r2SCAN run on NiRhNb₆ in Pm3̄, no. 200, neutral antisite Ni on the Rh sublattice (NiRh), 32-atom simulation cell finished: average outward relaxation of the first-neighbor shell around the defect = -0.021 Å, maximum host-atom displacement = 0.023 Å
PBEsol run on ZnNa₂PH in P2₁/m, no. 11 finished: mean atomic volume = 17 A^3/atom
LDA run on Mg2SiO4 in Fd-3m, Ir substituting for Si, 1 in 4 finished: calculated largest energy gap near the Fermi level = 1.316 eV, calculated ε(lowest unoccupied) − ε(highest occupied) = 0.118 eV; vs measured: undoped Mg2SiO4 (forsterite, Pnma): band gap = 8.4 eV (single crystal)
HSE06 run on BiGaRbH in P3m1, no. 156 finished: formation energy from the elements = -0.3 eV atom⁻¹
PBEsol run on RuNb₃ in Cmcm, no. 63, (001) face, 4.5 Å thick finished: work function Φ = 4.4 eV
PBEsol+DMFT run on Nb2Co3Zn2 in R-3m, (0001) surface, 12.6 Å film finished: highest long-lived on-site d-electron moment in the paramagnetic (PM) phase = 0.533 μ_B, largest unscreened (instantaneous) d-shell local moment = 1.761 μ_B, quasiparticle mass enhancement = 1.614
PET-OMAD-S (machine-learned potential) run on Sn₆PdBa₂ in P3̄m1, no. 164 (remark: without LO-TO splitting) finished: top zone-centre optical mode = 160 cm-1
LDA run on Cr₄GeSe₈ in F4̄3m, no. 216, neutral antisite Ge on the Se sublattice (GeSe) (3-fold site), 26-atom simulation cell finished: mean density of states in a window of roughly ±0.4 eV centred on EF = 0.397 states/eV per atom, spin polarization around the Fermi energy = 38.89 %, total spin moment per cell = 20.12 μ_B, largest local magnetic moment (spin contribution) = 3.106 μ_B